Calculated properties

compound & system & method & remark & result \\
\hline
the gas-phase dissociative ionization e⁻ + BBr3(NHMe2) → BBr3⁺ + HNMe2 + 2 e⁻ & - & CCSD(T)//ωB97X-D3(BJ) & not checked against measurements & 0 K thermochemical threshold energy 12.00 eV \\
the gas-phase protolysis WO2Cl2 + CH3SH → WO2(CH3S)Cl + HCl & - & PW6B95-D3(BJ)//ωB97X-D3(BJ) & the same calculation in ωB97M-V missed its lab check on activation energies & activation enthalpy at 298 K relative to the separated reactants on the singlet surface 50.5 kJ/mol \\
a-In$_2$O$_3$ & O atom (neighbours In at 2.09 Å (which has 5 O), In at 2.18 Å (6 O), In at 2.22 Å (6 O), In at 2.27 Å (6 O)), defect-free, quenched sample 7 & LAK ΔSCF on r2SCAN geometries & not checked against measurements; a learned potential made the glass & O 1s core-level binding energy shift relative to the O average in the defect-free film -0.03 eV \\
elementary reaction SiHN(CH$_3$)$_2$* → N(CH$_3$)$_2$* + SiH* on the Sc–Si termination of ScSi(010) (indices for a cell with c < a < b) & - & harmonic transition-state theory on rev-vdW-DF2 & this method missed its lab check on barriers & log10 of the forward rate coefficient in s⁻¹ at 200 °C 10.2; log10 of the forward rate coefficient in s⁻¹ at 300 °C 10.8; log10 of the forward rate coefficient in s⁻¹ at 400 °C 11.2; log10 of the reverse rate constant in s⁻¹ at 300 °C, per site at unit coverages 6.0 \\